Simulation summary

* PbSiC2 (P3m1): r²SCAN (remark: without LO-TO splitting) highest Γ-point phonon frequency 805 cm-1
* orthorhombic Ni1 Pt1 W2 (Pmmm, no. 47): EAM (force field) V/N 15.2 Å³/atom
* cubic Bi2 Zn3 (Pn-3m, no. 224): PET-OMAD-S (machine-learned potential) (remark: without LO-TO splitting) highest Γ-point phonon frequency 139 cm-1
* wurtzite SiGe (P63mc): r²SCAN calculated bandgap 0.66 eV [measured: Si0.5Ge0.5 (alloy, amorphous): optical gap = 1.43 eV (film, hydrogenated a-Si,Ge:H, about 50 at.% Ge, magnetron sputtered, Tauc plot)]